Computed values

crystal; symmetry; system; theory; remark; result
Ge4Se3S; P-1; Si on Ge's site, an ordered alloy, on the 2i site with 1 S + 2 Se neighbours at a mean 2.53 Å, with the pure elements as reservoirs; r2SCAN+rVV10 with HSE06 band edges; not checked against measurements; "formation energy with Fermi level in mid gap 0.43 eV; most stable charge with Fermi level in mid gap 0.00 e"
Co(EtCp)2 adsorbed on Si-terminated CoSi2(111) precovered with 2.7 N(CH3)2 per nm²; -; surface cell area 1.49 nm²; optB88-vdW//rev-vdW-DF2; the same calculation in rev-vdW-DF2 missed its lab check on clean surfaces; adsorption energy (negative if bound) -1.65 eV
Si3H8* on Ni/Si-terminated NiSi(111) bearing 1.9 pre-adsorbed N,N′-dimethylacetamidinate (Me-amd) ligands per nm²; -; 1.54 nm² cell, Me-amd: N,N'-dimethylacetamidinate; optB88-vdW//rev-vdW-DF2; "the same calculation in rev-vdW-DF2 missed its lab check on clean surfaces; the layer rearranges into a higher form than its reference, and a lower one may exist; an adsorbed state may be short-lived; it may split as it lands; the search may have missed a lower arrangement of the layer"; adsorption energy (negative if bound) -0.68 eV
amorphous gallium zinc oxide with an atomic Ga:Zn ratio of 2:1; -; "Zn atom (bonded to 4 O; 3.85 Å from the defect) at an O vacancy with one H 3.0 Å away (charge -1; as H on metal; the missing O was bonded to 2 Ga and 2 Zn; the metals nearest to the vacant site are Ga at 1.1 Å, Ga at 1.7 Å, Zn at 2.5 Å, Ga at 3.2 Å and Zn at 3.4 Å)"; DFT-r2SCAN; "not checked against measurements; a learned potential made the glass; metals trap two of the electrons; includes a lasting rearrangement of the glass; without the cell's charged background, about 0.2 eV higher per unit of positive charge; with the core hole its sign may differ"; "initial-state Zn 1s binding-energy shift (relative to its element's mean in the defect-free film) 0.01 eV; initial-state Zn 1s binding-energy shift (relative to the same atom without the defect) 0.10 eV"
GeTe; R3m; polar rhombohedral structure, in uniaxial strain normal to (11-20), lateral lattice held; DFT-r2SCAN; past the first instability in r2SCAN; "strain energy (at 24% tensile strain) 266.2 meV/atom; strain energy (at 27% tensile strain) 313.4 meV/atom; strain energy (at 30% tensile strain) 359.5 meV/atom"
ferroelectric orthorhombic HfO2; -; H–N defect pair (H(i)–N(O)), charge -1, spin 1/2, on the O site with 3 Hf at a mean 2.10 Å, about C1 symmetry, nucleus: Hf with 7 O at 2.07 to 2.39 Å, 3.21 Å from the atom with the most spin; DFT-HSE06; "hardly checked against measurements for such a metal; this charge is never the stable one; the electron may be partly the host's own; the orbital term is left out, and may be large; the isotropic part lacks core polarization"; "principal ¹⁷⁷Hf hyperfine value (smallest in size) 2.19 MHz; principal ¹⁷⁷Hf hyperfine value (middle in size) -12.0 MHz; principal ¹⁷⁷Hf hyperfine value (largest in size) -17.1 MHz"
h-BN; P63/mmc; C–C defect pair (CN–CB), at the measured lattice, charge +1, spin 1/2, about C2v symmetry, nucleus: B with 3 N at 1.43 to 1.51 Å, 2.85 Å from the atom with the most spin, mean of 2 alike; DFT-HSE06; in a test radical the isotropic part was over 25% off the all-electron value; "isotropic ¹¹B hyperfine coupling a -3.05 MHz; axial ¹¹B hyperfine coupling b (A∥ = a + 2b) -0.35 MHz"
perovskite modification of PbTiO3; -; film with -2% biaxial strain in the (111) plane, P1 symmetry, pseudocubic axes a, b, c from shortest to longest; DFT-PBEsol; "the same calculation in r2SCAN+rVV10 missed its lab check; functionals give different space groups; the cell is polar, so this may be a frozen ferroelectric's response; r2SCAN+rVV10 missed a lab check of how strain shifts anatase's soft mode"; "soft-mode frequency along a 62 cm-1; soft-mode frequency along b 62 cm-1; soft-mode frequency along c 62 cm-1; soft-mode share of the ionic permittivity along a 0.32; soft-mode share of the ionic permittivity along b 0.62; soft-mode share of the ionic permittivity along c 0.35"
Ta(110) (clean surface); -; "O atom (in CO; bonded to C, and to 3 Ta of the surface) of reacted CO2 (split into CO (on Ta) and O (on Ta)), adsorbate coverage of 0.81 per nm²"; r2SCAN+rVV10; other products may be lower; "bond length O-C 1.35 Å; shortest bond length O-Ta (to the surface) 2.19 Å; longest bond length O-Ta (to the surface) 2.30 Å; height above the adsorbate-free surface's top heavy atom 1.4 Å"
ScAl; Pm-3m; Sb-for-Sc substitution (SbSc), rich limits from the elemental reference phases or the onset of spontaneous vacancy formation, neglecting secondary compound phases; RPBE on r2SCAN geometries; "not checked against measurements; may not be converged with the cell's size"; "solution energy (Sc-rich, Sb from bulk Sb) 1.77 eV; solution energy (Al-rich, Sb from bulk Sb) 0.90 eV"
hydroxylated α-Al2O3(0001) surface with 15.3 nm⁻² of bridging OH; -; "reaction O-H* + (O)2Ti(OiPr)2* → (O)3Ti(OiPr)* + iPrOH (later ligand exchange; following O-H* + Ti(OiPr)4 → O-Ti(OiPr)3* + iPrOH and then O-H* + O-Ti(OiPr)3* → (O)2Ti(OiPr)2* + iPrOH; the grafted Ti is bonded to two O and one OH of the surface), 1.37 nm² supercell"; r2SCAN+rVV10; -; "zero-point correction to the activation barrier (from the start of the path) -0.10 eV; zero-point correction to the reaction energy (to the separated products) -0.04 eV"
hydroxylated α-cristobalite SiO2(101) (single silanols, 4.9 OH/nm²); -; band of the free O-H stretch of hydrogen-bonded OH2 bonded to La (one mode per cell) at the reacting site after the step La-O-H* + Hf(NMe2)4 → La-O-Hf(NMe2)3* + HNMe2 (earlier: LaCp3 binds at O-H and loses Cp as CpH, then H2O replaces the grafted group's Cp with OH, releasing CpH (twice)), cell area 1.6 nm²; r2SCAN+rVV10; "other bonds also changed, which the equation doesn't show; the product may have lower forms"; "mean length of the stretching bonds 0.960 Å; Cartesian force constant between the bond's two atoms (along the bond) 50.1 eV/Å²"